DFT results

r2SCAN meta-GGA run on Ge₃S₄Sr in No. 6, at T = 600 K finished: phonon thermal conductivity = 1.0 W m-1 K-1, lattice thermal conductivity κ_pure of isotopically pure material = 1.0 W m-1 K-1, lattice thermal conductivity of a polycrystal with 100 nm grains = 0.92 W m-1 K-1, lattice thermal diffusivity αL = 0.55 mm²/s, CV per unit volume = 1.82 MJ/(m³ K), heat-capacity-weighted anharmonic linewidth (% of frequency) = 6.8
r2SCAN meta-GGA run on PtIn6Si2O9 in Fm-3m, at 600 K finished: phonon thermal conductivity = 1.6 W m-1 K-1, lattice thermal conductivity κ_pure of isotopically pure material = 1.6 W m-1 K-1, lattice thermal conductivity of a polycrystal with 100 nm grains = 1.4 W m-1 K-1, lattice thermal diffusivity αL = 0.57 mm²/s, CV per unit volume = 2.79 MJ/(m³ K), heat-capacity-weighted anharmonic linewidth (% of frequency) = 7.9